Computed values

| Compound | Space group | Case | observed | Functional | Result |
|---|---|---|---|---|---|
| rhombohedral In2 O6 Sn1 Zn1 | R3, rhombohedral | - | - | r2SCANh | calculated E$_g$ 2.84 eV |
| monoclinic Ca1 Mo1 N3 | C2/m, monoclinic | - | - | DD-r2SCANH with spin-orbit coupling | calculated E$_g$ 1.80 eV |
| ErBO3 | C2/c | - | - | r2SCAN with the gap of HSE06, with independent particles | Im(ñ) of the film at 193 nm 0.00; film refractive index at 193 nm 2.00 |
| tetragonal Ga4 Ge1 Sb2 Te1 | I$\bar{4}$2m, tetragonal | temperature: 600, bands: hse06, carriers: holes, doping: 19 | - | AMSET without the carriers' screening of phonons (r2SCAN's bands fitted to HSE06's, with spin-orbit coupling) | maximum p-type power factor at 600 K from AMSET 38.4 μW/(cm K²); maximum p-type power factor along the best axis at 600 K from AMSET 39.3 μW/(cm K²); thermoelectric power factor (PF) anisotropy ratio, best/worst axis, with hole doping optimized for the best axis (AMSET, T = 600 K) 1.1; peak p-type ZT at 600 K with an assumed lattice thermal conductivity 1.12 |
| rhombohedral Ga1 Mn2 O6 Pa1 | R3, rhombohedral | - | - | r²SCAN | maximum longitudinal piezoelectric coefficient d$_{33}$ 14.5 pC/N; e$_{33}$,max 1.70 C m⁻²; max. clamped-film piezoelectric constant e31,f 0.78 C m⁻²; d$_h$ 11.49 pC/N; minimum principal converse piezoelectric coefficient d with the field along the polar axis 1.3 pC/N; maximum shear piezoelectric coefficient 26.8 pC/N |
| LaZrSbO6 | P312 | - | - | PBE0 | calculated E$_g$ 5.90 eV |
| strontium hexaaluminate (SrAl$_{12}$O$_{19}$) | - | - | band gap 7.6 eV (magnetoplumbite, approximate) | HSE | calculated direct band gap 6.57 eV; calculated band gap including spin-orbit coupling 6.57 eV |
| tetragonal F6 Mg2 Mn1 | P4$_2$/mnm, tetragonal | - | - | derived from displacements and Berry phases for the dielectric response (r2SCAN+U) | wavenumber of the lowest infrared-active vibration 159 cm-1 |
| orthorhombic As2 S1 Sc3 | Immm, orthorhombic | - | - | r²SCAN | mass density 4.48 g/cm^3; ΔE vs. competing phases -6 meV/atom; atomization energy per atom 5.25 eV/atom; density of states at the Fermi level 0.28 per eV per atom |
| orthorhombic As6 Ca5 Ga2 | Pbam, orthorhombic | - | - | HSE | calculated direct band gap 0.71 eV; calculated band gap including spin-orbit coupling 0.69 eV |
| Mg2HgCdSe4 | I-4 | - | - | r2SCAN+rVV10 | rigidity modulus 15 GPa; Young's modulus 42 GPa |
| monoclinic Mg2 Te3 Zn1 | Cc, monoclinic | - | - | HSEsol | average volume per atom 31.3 A^3/atom |